r2SCAN-D4//ωB97X-D3(BJ) run on gas-phase dissociative ionization e⁻ + PbMe → Pb⁺ + CH3 + 2 e⁻ (remark: not checked against measurements) finished: thermodynamic threshold (T = 0 K) = 8.56 eV
LAK on r2SCAN geometries run on In-Ga-O in the amorphous phase (In:Ga at. ratio 1:1), O atom (bonded to 2 In and 2 Ga; 3.82 Å from the defect) at an O vacancy holding one H (charge +1; as H on metal; the missing O was bonded to 1 In and 2 Ga; nearest metals Ga at 1.8 Å, Ga at 2.2 Å, In at 2.5 Å, Ga at 2.8 Å and In at 3.6 Å) (remark: such values missed their lab check; a learned potential made the glass) finished: electric quadrupole coupling constant C_Q of the O-17 nucleus = 2.12 MHz
r2SCAN run on amorphous InGaZnO4 (cooled at 3 K/ps), O atom (bonded to 1 In and 2 Zn; 2.26 Å from the defect) at an O vacancy (charge +2; the missing O was bonded to 1 In, 1 Ga and 2 Zn; nearest metals Zn at 2.1 Å, In at 2.2 Å, Zn at 2.3 Å, Ga at 2.6 Å and Ga at 3.6 Å) (remark: such values missed their lab check; a learned potential made the glass; includes a lasting rearrangement of the glass) finished: electric quadrupole coupling constant C_Q of the O-17 nucleus = 4.90 MHz, EFG asymmetry parameter η = 0.23
HSE06 (relaxed in HSE06) run on an O vacancy in amorphous Ga2O3, 180-atom sample no. 8, Fermi level at the conduction band minimum, against ½O2 (remark: a learned potential made the glass; not checked against measurements) finished: E_form,min + E_mig (long-range), charge +2 = 5.64 eV
r2SCAN run on Si (space group Fd-3m), interstitial N at the Frank partial of interstitial type, Burgers vector 1/3⟨111⟩, line along ⟨110⟩, fault plane (111), core structure: 5/7 ring, with every atom fourfold, one defect per 15.4 Å of line finished: dNN(N), bulk, q = 0 = 1.72 angstrom, q_Löwdin(N), bulk, defect charge 0 = -0.94 e, Hirshfeld moment on the N atom in the bulk crystal (q = 0) = 0.04 Bohr magnetons, V_rel in bulk (charge state 0) = 4.6 Å3
rev-vdW-DF2 run on Al at the Cu(111)/bilayer graphene coincidence interface, a single solute atom per 0.66 nm², 12:13 in-plane cell ratio, misoriented by 16.1°, graphene strained -1.5%/-1.5% (remark: the same calculation in r2SCAN missed its lab check; an idealized interface, with no sites tried inside the graphene) finished: Rice-Wang change in cleavage work per impurity atom (negative when embrittling), impurity left on the Cu side of the cleaved interface = -0.05 eV
a collision-limit estimate on r2SCAN-D4//PBE0-D3(BJ) run on gas-phase reaction Rh(OAc)3 → Rh(OAc)2 + OAc (remark: not checked against measurements; the program warned about an electronic state) finished: upper-bound log10 k(p→∞) at 200 °C, with k in s⁻¹ = -12.9, upper-bound log10 k(p→∞) at 300 °C, with k in s⁻¹ = -7.2, upper-bound log10 k(p→∞) at 400 °C, with k in s⁻¹ = -3.1
r2SCAN-D4//ωB97X-D3(BJ) run on vapor-phase conversion of CuCl into CuH(CH3O)Cl via CH3OH oxidative addition (remark: the same calculation in ωB97M-V missed its lab check on transition metals' reaction enthalpies; a species has a lower, rearranged form; a species is a high-lying triplet, not what would really form) finished: enthalpy change of the reaction at 298 K = 112.5 kJ/mol